DFT results

amorphous In-Ga-Zn oxide (In:Ga:Zn = 5:1:3), O atom (bonded to 1 Ga and 3 Zn; to 1 Ga and 2 Zn without the defect; 2.38 Å from the defect) at interstitial H (charge -1; as H on metal; nearest metals Zn at 1.7 Å, Ga at 1.7 Å, Zn at 2.8 Å, Zn at 2.9 Å and Ga at 3.1 Å) by HSE06 on r²SCAN geometries (remark: such values missed their lab check; a learned potential made the glass; usually not the lowest form at this charge; includes a lasting rearrangement of the glass; the sign means little, as η is near 1) → nuclear quadrupole coupling constant C_Q of ¹⁷O 1.70 MHz
amorphous InGaZnO4 of low density (5.24 g/cm³), O atom (bonded to 2 In and 1 Zn; 3.02 Å from the defect) at an O vacancy holding two H (charge 0; as two H on metals; the missing O was bonded to 2 Ga and 1 Zn; nearest metals Ga at 1.9 Å, Zn at 2.1 Å, Ga at 2.2 Å, In at 3.4 Å and Ga at 3.7 Å) by LAK on r²SCAN geometries (remark: such values missed their lab check; a learned potential made the glass) → nuclear quadrupole coupling constant C_Q of ¹⁷O 2.95 MHz
amorphous oxide with a metal composition of In:Ga:Zn = 2:1:2, O atom (bonded to 1 In, 1 Ga and 2 Zn at 1.87 to 2.23 Å), pristine structure from quench run 4 by HSE06 on r²SCAN geometries (remark: such values missed their lab check; a learned potential made the glass; the sign means little, as η is near 1) → nuclear quadrupole coupling constant C_Q of ¹⁷O -1.48 MHz
amorphous oxide with a metal composition of In:Ga:Zn = 4:1:1, O atom (bonded to 3 In at 2.04 to 2.15 Å), pristine structure from quench run 1 by HSE06 on r²SCAN geometries (remark: such values missed their lab check; a learned potential made the glass) → nuclear quadrupole coupling constant C_Q of ¹⁷O 5.49 MHz
amorphous In-Ga-Zn oxide (In:Ga:Zn = 1:1:2), O atom (bonded to 2 Ga and 1 Zn at 1.82 to 2.06 Å), defect-free, quenched sample 2 by r2SCAN meta-GGA (remark: such values missed their lab check; a learned potential made the glass) → nuclear quadrupole coupling constant C_Q of ¹⁷O -4.53 MHz, quadrupolar asymmetry parameter ηQ 0.65
amorphous oxide with a metal composition of In:Ga:Zn = 1:3:2, O atom (bonded to 3 Ga at 1.83 to 2.07 Å), pristine structure from quench run 1 by r²SCAN with semicore states (remark: such values missed their lab check; a learned potential made the glass) → nuclear quadrupole coupling constant C_Q of ¹⁷O 5.40 MHz
amorphous oxide with a metal composition of In:Ga:Zn = 1:1:4, O atom (bonded to 1 Ga and 2 Zn; 3.29 Å from the defect) at an O vacancy holding one H (charge +1; as H on metal; the missing O was bonded to 1 Ga and 2 Zn; nearest metals Zn at 1.9 Å, Ga at 1.9 Å, Zn at 2.3 Å, Zn at 3.5 Å and In at 3.6 Å) by LAK on r²SCAN geometries (remark: such values missed their lab check; a learned potential made the glass) → nuclear quadrupole coupling constant C_Q of ¹⁷O 5.41 MHz
amorphous Ga-Zn mixed oxide with a molar Ga-to-Zn ratio of 2:1, O atom (bonded to 2 Ga and 1 Zn at 1.87 to 1.91 Å), pristine structure from quench run 2 by LAK on r²SCAN geometries (remark: such values missed their lab check; a learned potential made the glass) → nuclear quadrupole coupling constant C_Q of ¹⁷O 4.91 MHz
amorphous In-Zn mixed oxide with a molar In-to-Zn ratio of 1:3, O atom (bonded to 2 In and 2 Zn; 3.86 Å from the defect) at an O vacancy holding two H (charge +2; as one H on metal and a hydroxyl; the missing O was bonded to 1 In and 3 Zn; nearest metals Zn at 2.0 Å, Zn at 2.3 Å, Zn at 2.4 Å, In at 2.4 Å and Zn at 3.2 Å) by r2SCAN meta-GGA (remark: such values missed their lab check; a learned potential made the glass) → nuclear quadrupole coupling constant C_Q of ¹⁷O 0.91 MHz, quadrupolar asymmetry parameter ηQ 0.75
amorphous In-Ga oxide (In:Ga = 3:1), O atom (bonded to 4 In at 2.13 to 2.40 Å), defect-free, quenched sample 1 by r2SCAN meta-GGA (remark: such values missed their lab check; a learned potential made the glass; the sign means little, as η is near 1) → nuclear quadrupole coupling constant C_Q of ¹⁷O 2.30 MHz, quadrupolar asymmetry parameter ηQ 0.98
amorphous oxide with a metal composition of In:Ga:Zn = 5:1:6, O atom (bonded to 1 In and 3 Zn; 3.00 Å from the defect) at an O vacancy holding one H (charge -1; as H on metal; the missing O was bonded to 1 In, 1 Ga and 1 Zn; nearest metals Ga at 1.8 Å, Zn at 2.1 Å, In at 2.7 Å, In at 3.0 Å and Zn at 3.0 Å) by LAK on r²SCAN geometries (remark: such values missed their lab check; a learned potential made the glass; it may ionize in a larger cell; metals trap two of the electrons, and in HSE06 such forms are almost never as stable as charge +1; includes a lasting rearrangement of the glass) → nuclear quadrupole coupling constant C_Q of ¹⁷O 1.40 MHz
amorphous In-Zn mixed oxide with a molar In-to-Zn ratio of 5:1, O atom (bonded to 5 In; 2.93 Å from the defect) at interstitial H (charge -1; as a hydroxyl; nearest metals In at 2.6 Å, In at 2.7 Å, In at 2.8 Å, In at 2.9 Å and In at 2.9 Å) by LAK on r²SCAN geometries (remark: such values missed their lab check; a learned potential made the glass; it may ionize in a larger cell; metals trap two of the electrons, and in HSE06 such forms are almost never as stable as charge +1; includes a lasting rearrangement of the glass) → nuclear quadrupole coupling constant C_Q of ¹⁷O -1.72 MHz
amorphous In-Zn oxide (In:Zn = 1:1), O atom (bonded to 4 Zn; 3.67 Å from the defect) at an O vacancy (charge +2; the missing O was bonded to 3 In and 1 Zn; nearest metals Zn at 2.1 Å, In at 2.4 Å, In at 2.6 Å, In at 2.7 Å and Zn at 2.8 Å) by HSE06 on r²SCAN geometries (remark: such values missed their lab check; a learned potential made the glass; the sign means little, as η is near 1) → nuclear quadrupole coupling constant C_Q of ¹⁷O 2.39 MHz
amorphous Ga-Zn mixed oxide with a molar Ga-to-Zn ratio of 1:5, O atom (bonded to 1 Ga and 3 Zn; 2.81 Å from the defect) at interstitial H (charge -1; as H on metal; nearest metals Zn at 1.6 Å, Zn at 1.8 Å, Zn at 2.6 Å, Ga at 2.9 Å and Zn at 3.2 Å) by LAK on r²SCAN geometries (remark: such values missed their lab check; a learned potential made the glass; usually not the lowest form at this charge) → nuclear quadrupole coupling constant C_Q of ¹⁷O -3.20 MHz
amorphous In-Ga-Zn oxide (In:Ga:Zn = 2:2:1), O atom (bonded to 2 In and 1 Ga at 1.81 to 2.24 Å), defect-free, quenched sample 5 by HSE06 on r²SCAN geometries (remark: such values missed their lab check; a learned potential made the glass) → nuclear quadrupole coupling constant C_Q of ¹⁷O 5.10 MHz
amorphous In-Ga oxide (In:Ga = 1:1), O atom (bonded to 2 In and 1 Ga; 2.92 Å from the defect) at an O vacancy holding one H (charge -1; as H on metal; the missing O was bonded to 3 In; nearest metals In at 1.7 Å, In at 1.9 Å, In at 2.4 Å, Ga at 3.4 Å and In at 3.4 Å) by LAK on r²SCAN geometries (remark: such values missed their lab check; a learned potential made the glass; metals trap two of the electrons, and in HSE06 such forms are almost never as stable as charge +1; the sign means little, as η is near 1) → nuclear quadrupole coupling constant C_Q of ¹⁷O -4.82 MHz